First-principles data

the reaction [CH3][N]1[Si]2[N]([CH3])[C]12[CH3]* → cyclo[C(CH3)(NCH3)N(CH3)Si]* on Ni/Si-terminated NiSi(010) (axes b < a < c) was studied in rev-vdW-DF2 (remark: further bonds break past the saddle), where its N-Si bond length in the transition state (breaking bond) equals 2.48 Å, its magnitude of the imaginary frequency at the transition state in the rigid-slab approximation equals 86 cm^-1, its q_Bader(ads) at the TS equals 0.29 e and its ΔE_ZPE‡ for the forward reaction equals -0.02 eV.

Within rev-vdW-DF2, SiN(CH₃)₂* → N(CH₃)₂* + Si* on Ti₅Si₃(0001) (Si/Ti-terminated) (remark: the program warned about an electronic state) is found to have a N-Si bond length in the transition state (breaking bond) of 2.52 Å, a magnitude of the imaginary frequency at the transition state in the rigid-slab approximation of 126 cm^-1, a q_Bader(ads) at the TS of -0.48 e and a ΔE_ZPE‡ for the forward reaction of -0.06 eV.